First-principles data

one-shot HSE06 on r2SCAN+rVV10 orbitals and geometries gives a free-standing (001) film of 8 cation layers cut from polar orthorhombic (Pca21) Hf0.5Zr0.5O2 (polar axis c, Hf and Zr in alternate planes, with 2 × (O replaced by 2 F) on each face per 26 Å² cell, faces named by its polarization as cut) (remark: not checked against measurements; the film left that phase as it relaxed, and what it became depends on the search; rough, as the bare film leaves this phase) a substitution energy per O replaced with 2 F, relative to the clean slab, with HF as reactant and H2O as by-product (negative if exothermic) of -2.511 eV.

r2SCAN+rVV10 predicts that a freestanding HfO2 membrane with (011) faces and 8 cation layers, derived from the polar oIII polymorph (Pca2_1) (polar axis along c, 1 O per surface replaced by 2 F each, per 37 Å² cell) (remark: not checked against measurements; includes the effect of the field from its faces' net charge; it may have no barrier to the lower form; rough, as the bare film leaves this phase; only metastable) has a substitution energy per O replaced with 2 F, relative to the clean slab, with HF as reactant and H2O as by-product (negative if exothermic) of -2.270 eV.

LDA on r2SCAN+rVV10 geometries predicts that a freestanding ZrO2 membrane with (001) faces and 8 cation layers, derived from the polar oIII polymorph (Pca2_1) (P ∥ c, F⁻(ads) on the P+ face and substitutional F_O on the P− face, 1 of each per 27 Å² cell) (remark: not checked against measurements; rough, as the bare film leaves this phase) has a reaction energy ΔEr of the bare film with HF, releasing H2O, per pair of charges placed on the faces (negative if exothermic) of -2.456 eV.